DFT results

Q: What does r²SCAN give for Be2SnSiP4 (I-4, #82) (+3% biaxial strain in the (001) plane) (remark: without LO-TO splitting)?
A: The maximum zone-center phonon frequency (no LO-TO splitting) is 564 1/cm.

Task: estimate the revTPSS result for Sc6Sn2SiTe3 (C2/m) (at 1.5 GPa).
Answer: N(E) within ~0.4 eV of E_F 0.319 states/eV per atom

Q: What does AFQMC give for NaAlO2 (I-42d)?
A: The cohesive energy is 5.399 eV/atom.

Q: What does r2SCAN+D3(BJ) give for LuHgOS (Cmme, #67)?
A: The average volume per atom is 18.5 Å3/atom.

Task: estimate the GGA-PBEsol result for NbTi2InB (P4/mmm).
Answer: N(E) within ~0.2 eV of E_F 0.750 states/eV per atom, Hill shear modulus 82.94 GPa, isotropic Young's modulus in the Voigt–Reuss–Hill (VRH) scheme 209.7 GPa, C11 291.9 GPa, C12 66.07 GPa and C13 73.24 GPa

Task: estimate the SevenNet-l3i5 (machine-learned potential) result for CaCdHgF6 (Imm2, #44).
Answer: bulk modulus B_0 92 GPa

Q: What does HSE give for Ta2V4CN2 (C2, #5)?
A: The N(E) within ~0.2 eV of E_F is 0.320 states/eV per atom.

Q: What does r²SCAN give for Pt2AgGa2 (P-3m1, #164)?
A: The wavenumber of the lowest-lying optical phonon at the Brillouin zone centre (negative if imaginary) is 69.47 1/cm.

Task: estimate the MACE-MPA-0 (machine-learned potential) result for Pd2Cu2InSn (I4mm, #107).
Answer: wavenumber of the lowest-lying optical phonon at the Brillouin zone centre (negative if imaginary) 66.53 1/cm

Task: estimate the r²SCAN result for Mo4IrPt3 (Amm2, #38).
Answer: average volume per atom 15.0 Å3/atom

Q: What does GGA-PBEsol give for W2RuN (P-6m2, #187)?
A: The bulk modulus B_0 is 359 GPa.

Q: What does GGA-PBEsol give for TlInCl3 (R3, #146) (+0.75% biaxial strain in the (0001) plane)?
A: The strain perpendicular to the (0001) plane is -1.537 %.

Q: What does PET-MAD-S 1.6 (machine-learned potential) give for In5GaP5Sb (Pmm2, #25)?
A: The bulk modulus B_0 is 62 GPa.

Q: What does r²SCAN give for SbTe5 (P2/m, #10) (+3% biaxial strain in the (001) plane)?
A: The N(E) within ~0.2 eV of E_F is 0.450 states/eV per atom, the energy relative to the unstrained structure is 7.177 meV/atom and the average in-plane normal stress (+ tensile, − compressive) is 1.136 GPa.

Q: What does r²SCAN give for Rb2LiAlF6 (P-3m1, #164)?
A: The E_f is -3.45 eV/atom.

Q: What does DFT-LDA give for AgCuGa2O4 (P-6m2, #187)?
A: The wavenumber of the lowest-lying optical phonon at the Brillouin zone centre (negative if imaginary) is 36.30 1/cm.